First-principles data

| Compound | Space group | System | Method | Result |
|---|---|---|---|---|
| tetragonal BaPdInSn2 | I4mm, tetragonal | - | HSE06 | N(E) within ~0.2 eV of EF 0.313 states/eV per atom |
| Cu4In3GaO8 | P-3m1 | - | PBEsol | C33 372.7 GPa; C44 20.27 GPa; polycrystalline Poisson's ratio ν (Hill average) 0.372; longitudinal sound speed in the polycrystalline material 5.474 km s⁻¹; vt (polycrystal) 2.473 km s⁻¹; Debye characteristic temperature from elastic data 353.4 K |
| trigonal CaAl2C2 | P-3m1, trigonal | -2.4% biaxial strain in the (0001) plane | mBEEF | strain energy Es 18.36 meV atom⁻¹; mean biaxial stress (tension positive) -9.723 GPa |
| rhombohedral GeHfO3 | R3m, rhombohedral | - | HSE06 | computed band gap 4.74 eV |